DFT results

According to PBE, WO3 in Cmcm has a mean electron effective mass of 0.40 m_e. Measurements on WO3 (P21/c) find an electron mass of 0.9 m_e (298 K, approximate value).
According to PBE, FeNiP in Pm has a net magnetic moment of 0.37 μB/atom.
According to PET-MAD-S 1.6 (machine-learned potential), InGaN2 in R-3m has a volume of 11.0 Å³/atom.
According to HSE06, a sheet of GaTeCl has an ionization energy of 7.18 eV.
At the PBE level, Li2TaPO6 in P4/m shows a calculated smallest direct gap of 2.695 eV.
According to PBE, CaNi4O8 in R-3m (-3.6% (0001) biaxial strain, out-of-plane dimension fixed) (remark: doubtful) has a density of states within about 0.4 eV of the Fermi level of 0.535 states/eV per atom and a spin polarisation near the Fermi level of 50.97 %.
According to MACE-MPA-0 (machine-learned potential), Ba2HfZrN4 in P4mm has a bulk modulus of 107 GPa.
At the r2SCAN+D3(BJ) level, RbCuTe in P4/nmm (+1% biaxial strain parallel to (001)) shows an energy relative to the unstrained cell of 0.724 meV/atom and a mean in-plane stress, positive in tension of 0.464 GPa.